DFT results

Compound & Case & Functional & Remark & Thermodynamically stable charge state across the entire band gap of Si [e] \\
\hline
O dangling bond (backed by one Si) with F in place of the O near the interface of SiO2 on Si(110) & 5.8 Å into the amorphous SiO2 from interface 1 & HSE06 & one site in one model; shallow levels aren't counted & 0.00 \\